First-principles data

gaseous ZrCl3(acac)⁺ (doublet, cation of: (acetylacetonato)trichlorozirconium) was studied in ωB97X-D3(BJ), where its largest ∠Cl–Zr–O equals 160 degrees and its bond angle ∠(O–Zr–O) equals 73 degrees.